* Co2Ni3Cu2 (I4mm, tetragonal), neutral Co vacancy (next to 4 Co and 8 Ni), 35-atom cell, chemical potentials of the pure elements: BEEF-vdW (remark: doubtful: it includes the strain energy of another functional's geometry) defect formation energy 1.41 eV
* Sc4Ir2Pt (R-3m), neutral Sc vacancy (11-fold site), 28-atom cell, from the pure elements: HSE (remark: doubtful: it includes the strain energy of another functional's geometry) defect formation energy 3.43 eV